Computed values

| compound | space group | case | method | result | measured |
|---|---|---|---|---|---|
| rock salt NV | Fm-3m, No. 225 | - | PBE | lattice constant a 4.118 Å; crystallographic density Dx 6.178 g cm⁻³; mean distance to the closest neighbouring atom 2.059 Å; shortest distance between vanadium and a neighbouring atom 2.059 Å | a = 4.14 Å (cF8), density = 6.13 g/cm³ (rock-salt (B1), theoretical density from lattice constant) |
| Eu3RhZn10 | Pmmm, No. 47 | - | PBE+U | lattice constant a 4.230 Å; b 4.440 Å; unit cell dimension c 16.06 Å | - |
| AlO8Sc3Zn2 | R-3m, No. 166 | ε_biax = +2% in the (0001) plane | PBEsol | lattice constant a 6.223 Å; unit cell dimension c 14.44 Å; crystallographic density Dx 4.329 g cm⁻³; mean distance to the closest neighbouring atom 1.996 Å; shortest center-to-vertex distance in the Al coordination polyhedron 1.979 Å; maximum first-shell Al–neighbour separation r_max 1.979 Å | - |
| MgCdZn4O6 | P3m1 | +1% uniaxial strain along [1-100] | PBEsol | lattice constant a 3.308 Å; unit cell dimension c 16.01 Å; crystallographic density Dx 5.448 g cm⁻³; mean distance to the closest neighbouring atom 1.986 Å; shortest center-to-vertex distance in the O coordination polyhedron 1.951 Å; maximum first-shell O–neighbour separation r_max 2.216 Å | - |
| B2FeZr2 | P4/mbm, No. 127 | - | PBE | lattice constant a 6.072 Å; unit cell dimension c 3.444 Å; crystallographic density Dx 6.797 g cm⁻³; mean distance to the closest neighbouring atom 2.223 Å; shortest center-to-vertex distance in the Zr coordination polyhedron 2.499 Å; maximum first-shell Zr–neighbour separation r_max 2.504 Å | - |
| C3Hf2Zr | Cmcm, No. 63 | ε_biax = -0.8% in the (001) plane | PBE | lattice constant a 4.635 Å; b 13.90 Å; unit cell dimension c 4.688 Å; crystallographic density Dx 10.64 g cm⁻³; mean distance to the closest neighbouring atom 2.312 Å; shortest center-to-vertex distance in the C coordination polyhedron 2.308 Å | - |
| IrPt2Te6 | C2/m, No. 12 | - | PBE | lattice constant a 21.11 Å; b 4.055 Å; unit cell dimension c 5.362 Å; crystallographic density Dx 9.754 g cm⁻³; mean distance to the closest neighbouring atom 2.682 Å; β angle of the conventional unit cell 90.08 degrees | - |
| Co5Pd3 | C2/m, No. 12 | uniaxial strain ε = -1.5% along [010] | PBEsol | lattice constant a 8.512 Å; b 2.565 Å; unit cell dimension c 9.000 Å; crystallographic density Dx 10.55 g cm⁻³; mean distance to the closest neighbouring atom 2.505 Å; shortest center-to-vertex distance in the Pd coordination polyhedron 2.511 Å | - |